First-principles data

We ran DFT-r2SCAN on IrSc5 (space group C2/m, monoclinic) and found that its avg. NN distance at the Ir site (8 neighbors) is 2.772 angstrom.